{"formula": "cobalt antimony sulfide", "sg": "P2_13, cubic", "case": "interstitial copper", "xc": "the study of a defect (r2SCAN, against HSE06's band edges)", "defect's formation energy in mid-gap, under the growth that favours it [eV]": 3.02, "interstitial's formation energy in mid-gap, from its element [eV]": 2.61}
{"formula": "HfZr3N4", "sg": "R-3m", "case": "(01-18) surface", "xc": "DFT-r2SCAN", "adsorption energy of F by r2SCAN [eV]": -2.722}
{"formula": "SrCu2Al3", "sg": "Cmcm, orthorhombic", "xc": "DFT-r2SCAN", "bulk modulus [GPa]": 77}
{"formula": "Ag2BeSnS4", "sg": "I-42m, tetragonal", "xc": "a search for surface states (r2SCAN)", "remark": "may differ on a face or cut of like energy", "calculated reach of empty surface states into the gap [eV]": 0.00, "calculated reach of filled surface states into the gap [eV]": 0.00, "calculated part of the gap that surface states fill [eV]": 0.00}
{"formula": "Sr3In2O6", "sg": "I4/mmm", "xc": "DD-RSH-CAM", "calculated band gap by DD-RSH-CAM [eV]": 3.46}
{"formula": "LaIr5Si2(103) slab", "sg": "Immm, orthorhombic", "xc": "the study of adsorption in HSE06 (starting from r2SCAN's structures)", "adsorption energy of H by HSE06 [eV]": -0.94, "adsorption energy of CO by HSE06 [eV]": -2.26, "adsorption energy of H less that of CO by HSE06 [eV]": 1.32}
{"formula": "TiRhCu2", "sg": "P4mm, tetragonal", "xc": "r2SCAN+rVV10", "density [g/cm³]": 8.75, "energy above competing phases [meV/atom]": 99, "cohesive energy [eV/atom]": 5.06, "states at Fermi level [per eV per atom]": 0.42}
{"formula": "MnGa2I8", "sg": "C2/m, monoclinic", "xc": "r2SCAN+U+rVV10", "largest atomic moment [μB]": 4.62, "magnetisation [T]": 0.00, "lead of parallel spins over the best other order [meV per magnetic atom]": -1}
{"formula": "Fe7Ti3O15", "sg": "Cc", "xc": "DFT-r2SCAN", "largest atomic moment [μB]": 3.71, "magnetisation [T]": 0.00, "lead of parallel spins over the best other order [meV per magnetic atom]": -119}
{"formula": "La3PI3", "sg": "I4132", "case": "(110) surface", "xc": "the study of a molecule's splitting in DFT (r2SCAN, on a path from the gas that only a learned potential relaxed)", "remark": "on the LaI side of (110)", "barrier to splitting gaseous H2 in r2SCAN [eV]": 0}
{"formula": "Sc8CoZn2", "sg": "C2/m, monoclinic", "xc": "DFT-r2SCAN", "mean surface energy of the equilibrium shape [J/m²]": 1.355, "share of the equilibrium shape on its main form of face [%]": 12, "flatness of the equilibrium shape": 1.02, "elongation of the equilibrium shape": 1.03, "sphericity of the equilibrium shape": 0.96, "formation energy of a 5 nm particle [eV per atom]": 0.030}
{"formula": "TiV2O7", "sg": "Pa-3", "case": "Sn on V's site", "xc": "the study of a defect (r2SCAN, against HSE06's band edges)", "defect's formation energy in mid-gap, under the growth that favours it [eV]": 2.56}
{"formula": "ruthenium monosulfide", "sg": "F-43m, cubic", "xc": "DFT-r2SCAN", "net magnetic moment [μB/atom]": 0.00}
{"formula": "C14 FeBe2", "sg": "P63/mmc", "xc": "r2SCAN, quasi-harmonic to first order", "mean linear thermal expansion at 300 K by r2SCAN [10⁻⁶/K]": 10.1, "mean linear thermal expansion from 300 to 1000 K by r2SCAN [10⁻⁶/K]": 12.9, "mean Grüneisen parameter at 300 K by r2SCAN": 1.35, "thermal pressure coefficient at 300 K by r2SCAN [MPa/K]": 4.49}
{"formula": "Ni2In-type calcium fluoride", "xc": "DFT-r2SCAN", "formation energy [eV/atom]": -4.05, "expt.": "CaF2 (Fm-3m): formation enthalpy = -1228 kJ/mol (298 K)"}
{"formula": "FeCoGa", "sg": "P-3m1", "xc": "DFT-r2SCAN", "shear modulus [GPa]": 48, "Young's modulus [GPa]": 131}
{"formula": "HfTiN2", "sg": "R-3m, rhombohedral", "case": "interstitial sulfur", "xc": "DFT-r2SCAN", "remark": "with one N atom pushed out of its site", "volume that one added S atom takes up [Å³]": 24.9}
{"formula": "NiAs-type titanium monoantimonide(10-11) slab", "sg": "P6_3/mmc, hexagonal", "xc": "DFT-PBEsol", "surface energy [J/m2]": 1.16}
{"formula": "gamma-molybdenum monocarbide", "sg": "P-6m2, hexagonal", "xc": "DFT-r2SCAN", "net magnetic moment [μB/atom]": 0.00}
{"formula": "LiGdTe2(0001) slab", "sg": "R-3m, rhombohedral", "xc": "DFT-r2SCAN", "surface energy [J/m2]": 0.22}
{"formula": "Pb2HgO2(SO4)", "sg": "P-1, triclinic", "xc": "G0W0 from r2SCAN (with r2SCAN's spin-orbit coupling added)", "calculated least direct gap by G0W0 with spin-orbit coupling [eV]": 4.67, "calculated excess of the least direct gap over the band gap by G0W0 with spin-orbit coupling [eV]": 0.12}
{"formula": "La5Mo2O12", "sg": "C2/m, monoclinic", "xc": "r2SCAN+rVV10", "formation energy [eV/atom]": -3.31}
{"formula": "LaAg", "sg": "Pm-3m, cubic", "xc": "DFT (LDA)", "formation energy [eV/atom]": -0.22}
{"formula": "Sc2VTe4", "sg": "C2/m", "xc": "DFT-r2SCAN", "formation energy [eV/atom]": -1.22}
{"formula": "Ir3Al5", "sg": "C2/c", "xc": "DFT-r2SCAN", "formation energy [eV/atom]": -0.79}
{"formula": "Hf3Nb2Ga3", "sg": "P6_3/mcm, hexagonal", "xc": "DFT-r2SCAN", "shear modulus [GPa]": 92, "Young's modulus [GPa]": 228}
{"formula": "SrInBi", "sg": "Pnma", "case": "(102) surface", "xc": "r2SCAN+rVV10", "surface energy [J/m2]": 0.62}
{"formula": "Mn4Ir7Ge6", "sg": "Im-3m, cubic", "xc": "DFT-r2SCAN", "volume [Å³/atom]": 15.3}
{"formula": "NaCl-type indium antimonide", "xc": "r2SCAN+rVV10", "formation energy [eV/atom]": -0.06, "expt.": "InSb (F-43m): formation enthalpy = -30.5 kJ/mol (298.15 K)"}
{"formula": "Gd3FeO6", "sg": "Cmc2_1, orthorhombic", "xc": "r2SCAN, with HSE06's ε∞", "static dielectric constant": 14.9}
{"formula": "SrPt7(SO4)8", "sg": "P-1, triclinic", "xc": "DFT-HSE06", "calculated band gap [eV]": 3.60}
{"formula": "Fe2WO6", "sg": "Pbcn, orthorhombic", "xc": "DFT-HSE06", "formation energy [eV/atom]": -1.89}